First-principles data

Mo4Ni3 [Cmmm], manganese replacing molybdenum (15-fold site), 1 in 16 by r2SCAN meta-GGA (remark: doubtful: the cells may be in different spin or electronic states, so their differences needn't come from the stated change) → density of states within about 0.4 eV of the Fermi level 0.937 states/eV per atom
Co4Ni4CuRu5 [Pm] by SevenNet-0 (machine-learned potential) → energy of formation 0.17 eV/atom
NaLiNb2Se4 [P-3m1], neutral niobium vacancy, 32-atom cell, from the pure elements by r2SCAN meta-GGA → defect formation energy 3.94 eV
UNI [P4/nmm] by MS1 (remark: doubtful: it includes the strain energy of another functional's geometry) → energy of formation -1.20 eV/atom
KBiSSe [R3m], neutral sulfur vacancy, 28-atom cell, from the pure elements by HSE06 hybrid DFT → defect formation energy 2.33 eV
WIr2Ga, (110) slab, about 10 Å thick, with Al for the outermost Ga by r2SCAN meta-GGA → work function 4.83 eV
La6AgGa [I4/mmm] by DFT (PBEsol) → theoretical band gap 0.00 eV
WPt5 [Cmmm], (100) facet, 7.8 Å film by r2SCAN+SOC → work function 5.37 eV
Ga3AlPSb3 [Pmm2], cadmium replacing aluminum, 1 in 4 by r2SCAN meta-GGA → lattice constant a 4.250 Å, lattice constant b 4.195 Å, lattice constant c 12.04 Å, mean distance from the doped site to its 4 nearest neighbours 2.691 Å, change in volume per atom 0.862 %
HfTaSi [P4/mbm] by MACE-MPA-0 (machine-learned potential) → energy of formation -0.64 eV/atom
TiHf5C5N [P2/m] by r2SCAN meta-GGA → lattice constant a 5.607 Å, lattice constant b 3.241 Å, lattice constant c 7.917 Å
B4AlSbP2As2 [Imm2] by SCAN → density of states within about 0.4 eV of the Fermi level 0.114 states/eV per atom
MgMnAu14 [P4/mmm], neutral O interstitial, 32-atom cell by r2SCAN meta-GGA (remark: doubtful) → net spin moment of the cell 9.243 μB
CaCuBi [Pnma], (010) surface, 9.2 Å film by HISS → theoretical band gap 0.43 eV
Sr2PdAg [Fm-3m], (110) facet, 13.2 Å film by PET-MAD-S 1.6 (machine-learned potential) → surface energy 0.60 J/m2
Mg2HgZn3S6 [Cm], neutral zinc vacancy (site 3 of 3), 36-atom cell by DD-r2SCANH → theoretical widest gap near the Fermi level 2.785 eV, theoretical gap between filled and empty levels 2.785 eV
Rb2In2SeS3 [Pm] by SevenNet-l3i5 (machine-learned potential) → volume 26.9 Å³/atom
orthorhombic perovskite yttrium indium oxide, (001) facet, 5.5 Å film by r2SCAN meta-GGA → ionization energy 6.12 eV
W3Ti5Si8 [Pmm2] by r2SCAN meta-GGA → density of states within about 0.4 eV of the Fermi level 0.497 states/eV per atom
Rh3Pt [P63/mmc], neutral rhodium on the platinum site, 24-atom cell, Pt-rich by DFT (PBEsol) → defect formation energy -0.04 eV
strontium tungstate [Cmc21], (110) facet, 11.2 Å film by HSE06 hybrid DFT (remark: doubtful: the cells may differ in a second way, such as a distortion that only some of them made, so their differences needn't come from the stated change) → electron affinity 2.42 eV
Y8Ge5Te [I-4] by DFT (PBEsol) → density of states within about 0.4 eV of the Fermi level 0.663 states/eV per atom
Zr4NbGa3 [I4/mcm], (101) facet, 4.7 Å film by r2SCAN meta-GGA → mean distance to the nearest neighbour 2.706 Å, distance between the film's outermost nuclei 3.398 Å, shortest distance between two atoms 2.452 Å
Nb8Au [I4/mmm], (101) facet, 6.4 Å film by DFT (PBEsol) → theoretical band gap 0.00 eV